HISS gives the (100) facet of copper bismuth sulfide (CuBiS<sub>2</sub>) in Fdd2, no. 43 (slab thickness = 9.5 Å) a calculated electronic band gap of 1.78 eV. Measurements on bulk CuBiS2 (Pnma) find a band gap of 1.65 eV.
PET-OMAD-S (machine-learned potential) predicts that a neutral Ta vacancy (4-fold site) in Ta<sub>5</sub>B<sub>2</sub>P in Fmmm, no. 69 (32-atom supercell, elemental reference states) has an E<sub>form</sub> of 2.53 eV.